We ran DFT-HSE06 on Se(O) (site 6 of 6) in triclinic Lu4Hf3O12 in P-1, no. 2 (1 out of 24) and found that its lattice constant a is 6.296 Å, its lattice constant b is 6.249 Å, its lattice constant c is 6.675 Å, its mean distance from the doped site to its 4 nearest neighbours is 2.614 Å and its change in volume per atom is 3.462 %.
When the orthorhombic Ta3WMo2 (100) surface in Cmmm, no. 65 (11.5 Å thick layer) is calculated with DFT-r2SCAN, the mean distance to the nearest neighbour is 2.735 Å, the distance between the film's outermost nuclei is 9.302 Å and the shortest distance between two atoms is 2.685 Å.
When monoclinic TiCo5 in Cm, no. 8 is calculated with PET-OMat-S (machine-learned potential), the volume is 11.5 Å³/atom.
We ran DFT-r2SCAN on Vac(Ni) (q = 0) in orthorhombic Ca2Ni2Zn in Immm, no. 71 (40-atom supercell, referenced to the pure elements) and found that its defect formation energy is 0.74 eV.
We ran PBEsol+DMFT on cubic MgTl2CoF6 in Fm-3m, no. 225 and found that its largest lasting moment of a d shell in the paramagnet is 2.931 μB and its largest instantaneous moment of a d shell is 2.943 μB.
When monoclinic CoAsP in P2_1/c, no. 14 is calculated with optPBE-vdW (remark: doubtful), the mean electron mass is 1.11 m_e.
We ran EAM (force field) on the rhombohedral Ti2CoAl (11-20) surface in R3m, no. 160 (5.7 Å thick layer) and found that its surface energy is 1.45 J/m2.
When the (100) surface of K2AgVSe4 in Fddd (7.3 Å film) is calculated with DFT-PBEsol, the net moment is 0.10 μB/atom.